First-principles data

a-Si$_3$N$_4$ with 4.3 NH$_2$/nm² and 4.3 NH/nm², etch step (*N)3Si(OH) + H2O(g) → (*N)2Si(OH)2 + *NH (H2O breaking the Si-N back bond), 1.16 nm² slab cell, reaction at the Si with starting bonds of 1.65 Å to O and 1.73, 1.78 and 1.79 Å to N, of which the 1.79 Å one is cleaved; HSE06-D3(BJ)//r2SCAN+rVV10 (remark: r2SCAN+rVV10 missed its lab check on barriers; its edge-sharing tetrahedra may be unusually reactive; one patch of a glass that a learned potential made; one site of one small amorphous model; the surface is metastable, as it has a lower form); intrinsic activation barrier (referenced to the adsorbed reactants) 1.11 eV; transition-state energy relative to the separated reactants 0.30 eV; reverse activation barrier 1.91 eV
perovskite BaZrO$_3$ with 1 Zr replaced by Ge in a supercell of 8 formula units, stress-free, space group Pm-3m, pseudocubic axes a ≤ b ≤ c, single domain at 0 K and fixed strain; r2SCAN+rVV10 with PBEsol's Born charges and ε∞ (remark: this method missed its lab check; its symmetry isn't settled); mean static relative permittivity 47.9; static dielectric constant ε$_0$ in the a direction 47.9; b-axis static dielectric constant 47.9; ε$_c$(0) 47.9
surface reaction CH$_3$CH(CH$_3$)OH_ads → CH$_3$CH(CH$_2$)OH_ads + H_ads on Ru(0001) with 9.8 × 10¹⁴ cm⁻² of preadsorbed CO, supercell area of 1.02 nm²; optB88-vdW//rev-vdW-DF2 (remark: the same calculation in rev-vdW-DF2 missed its lab check on clean surfaces' barriers; any barrier to entering the layer is left out); E$_{TS}$ − E(gas-phase reactant) -0.03 eV
the reaction MoO2Br2* → MoOBr2* + O* on Mo(321) precovered with 10.8 O per nm², 1.11 nm² cell; optB88-vdW//rev-vdW-DF2 (remark: the same calculation in rev-vdW-DF2 missed its lab check on clean surfaces' barriers; the layer rearranges into a higher form than its reference, and a lower one may exist; the barrier may be too high, as the path starts above the reactants' lowest state; the saddle has no imaginary mode on a rigid slab; the surface itself rearranges); intrinsic activation energy of the surface step, from the adsorbed reactant 1.15 eV
a-SiO$_2$-coated MoS$_2$ monolayer, S atom (bonded to 3 Mo at 2.37 to 2.38 Å; 2.8 Å from the defect's centre; 1.5 Å into the monolayer MoS2 from the interface) at an S vacancy with added 2 F (charge -1; spin moment 1 μB; 0.7 Å into the monolayer MoS2 from the interface) in a stack; PBEsol ΔSCF on HSE06+D3(BJ) geometries (remark: atoms' shifts narrowly missed their lab check; one small model of the interface; includes a wider rearrangement of the stack; atoms move off their sites); initial-state part of the S 2p shift (relative to the mean line inside the monolayer MoS2 without the defect) -0.33 eV; final-state (screening) part of the S 2p shift (relative to the mean line inside the monolayer MoS2 without the defect) 0.01 eV
bixbyite In2O3 in Ia-3, Cr on In's site, C2-symmetric In site, neutral, 3 unpaired electrons, 1e20 defects/cm³; r2SCAN + T-matrix and Boltzmann transport (remark: this method missed its lab check; leaves out scattering by the defect's spin or reorientation); lattice thermal conductivity reduction at 300 K 4.5 %; excess thermal resistivity at 300 K 3.5 m K/kW
AlN with an amorphous structure, reaction Al-N + H2S → Al-SH + H-N of one molecule with one Al-N bond, for the bond with the lowest-lying transition state identified; rev-vdW-DF2 on r2SCAN+rVV10 geometries (remark: barely checked against measurements; a learned potential made the glass; probably about 0.2 eV too low, to judge by coupled cluster on molecules; the search is unsure in glasses with a metal; the molecule may have easier ways to react; the attacked bond doesn't fully break); barrier to reaction from the molecule's energetically most favourable state beside the bond 0.59 eV
SiHCl$_3$(ads) → SiHCl$_2$(ads) + Cl(ads) on TiSi$_2$(111) (C54 phase, Si termination, I precoverage 5.9 nm⁻²), supercell area of 1.36 nm²; optB88-vdW//rev-vdW-DF2 (remark: not checked against measurements; the surface itself rearranges; an adsorbed state may be short-lived; the layer has a lower arrangement that the search missed); reaction energy for separately adsorbed reactants and products 0.35 eV
Ru$_2$Al$_3$ in I4/mmm, Zr diffusion via vacancies, on the Al sublattice, in a pair with one Al vacancy; r2SCAN; net atomic charge of Zr from Bader analysis, lowest-energy state 1.58 e; magnetic moment of the zirconium atom in the minimum-energy configuration 0 Bohr magnetons; relaxation volume in the lowest-energy state 2.6 Å³; shortest Zr-Ru distance in the lowest-energy state 2.65 angstrom; shortest Zr-Al distance in the lowest-energy state 2.94 angstrom
HfO$_2$ (polar orthorhombic Pca2₁) doped with Gd on 6.25% of the cation sublattice and charge-balanced by vacancies on 1.56% of O sites, biaxially strained (-2%) (001) film, single Hf$_{30}$Gd$_2$O$_{63}$ SQS, coherent polarization reversal, O-crossing path through Pbcm (cation planes traversed); r2SCAN (remark: the same calculation in r2SCAN+rVV10 missed its lab check; real films switch at far lower fields); forward-switching intrinsic E$_c$, from the steepest gradient of the energy–polarization path 21.8 MV/cm; intrinsic switching field from the maximum slope of the energy path, backward 20.8 MV/cm
reaction AlH(CH3)2* → AlH(CH3)* + CH3* on Al-terminated RuAl(100) precovered with 2.5 (EtCp) per nm², supercell area of 1.61 nm²; rev-vdW-DF2 (remark: the barrier may be too high, as the path starts above the reactants' lowest state; the layer rearranges into a higher form than its reference, and a lower one may exist; the search may have missed a lower arrangement of the layer; the barrier may be too low, as DFT didn't follow the whole path); breaking Al-C bond distance at the TS 3.45 angstrom; absolute value of the transition-state imaginary frequency, frozen slab 123 cm-1; net charge on the adsorbate at the saddle point (Bader partitioning) -0.53 e; ZPVE correction to the forward barrier height -0.05 eV
amorphous InGaZnO_x (In/Ga/Zn molar ratio 2/1/1), O atom (bonded to 4 In; 3.37 Å from the defect) at an O vacancy (charge +2; the missing O was bonded to 1 In, 2 Ga and 1 Zn; nearest metals In at 1.9 Å, Ga at 2.2 Å, Zn at 2.2 Å, Ga at 2.3 Å and Zn at 2.9 Å); LAK on r2SCAN geometries (remark: such values missed their lab check; a learned potential made the glass; the sign means little, as η is near 1); C_Q(¹⁷O) -1.60 MHz